Formula, System, Method, Remark, Thermochemical reaction threshold ΔE(0 K) [eV]
reaction IrO(OH)2(g) + e⁻ → IrO(OH)⁺(g) + OH(g) + 2e⁻, -, ωB97M-V//ωB97X-D3(BJ), not checked against measurements, 12.62
Cl⁺ fragment ion production via e⁻ + IrCl(PF3)2 → Ir(PF3)2 + Cl⁺ + 2e⁻ in the gas phase, -, PBE0-D3(BJ)//ωB97X-D3(BJ), not checked against measurements, 17.42
the gas-phase ion-pair formation e⁻ + SnMe2Cl2 → SnMeCl2⁻ + CH3⁺ + e⁻, -, PBE0-D3(BJ)//ωB97X-D3(BJ), not checked against measurements, 9.78
gas-phase dissociative electron attachment e⁻ + HfCl3(Me-amd) → HfCl2(Me-amd)⁻ + Cl, "Me-amd: N,N'-dimethylacetamidinato", PBE0-D3(BJ)//ωB97X-D3(BJ), not checked against measurements, 4.73
the gas-phase dissociative electron attachment e⁻ + InF(OH) → In(OH)⁻ + F, -, B2GP-PLYP-D3(BJ)//ωB97X-D3(BJ), not checked against measurements, 2.72
HSCH⁺ + H + 2e⁻ channel in electron ionization of gaseous CH2SH, parent molecule: sulfanylmethyl radical, PBE0-D3(BJ)//ωB97X-D3(BJ), not checked against measurements, 12.40
the gas-phase ion-pair formation e⁻ + InMe2(NEtMe) → InMe2⁻ + NEtMe⁺ (rearranged) + e⁻, -, r2SCAN-D4//ωB97X-D3(BJ), not checked against measurements, 6.60
electron-impact ion-pair formation from gas-phase ZnCl(O2CH) yielding ZnCl⁻ and rearranged O2CH⁺, -, PBE0-D3(BJ)//ωB97X-D3(BJ), not checked against measurements, 9.79
gas-phase ion-pair formation e⁻ + RuCpEt(CO)2 → RuCp(CO)2⁻ + C2H5⁺ + e⁻, -, ωB97M-V//ωB97X-D3(BJ), not checked against measurements, 8.48
EI fragmentation pathway HfBr + e⁻ → Hf⁺ + Br + 2e⁻ (gas phase), -, r2SCAN-D4//ωB97X-D3(BJ), "not checked against measurements; includes a large, rough spin-orbit shift; an atom's spin-orbit lowering may be too small", 10.97
gas-phase DEA process e⁻ + Se(CF3) → Se + CF3⁻, -, B2GP-PLYP-D3(BJ)//ωB97X-D3(BJ), not checked against measurements, 0.87
gas-phase dissociative ionization e⁻ + TeMe(CF3) → Te(CF3)⁺ + CH3 + 2 e⁻, -, B2GP-PLYP-D3(BJ)//ωB97X-D3(BJ), not checked against measurements, 11.48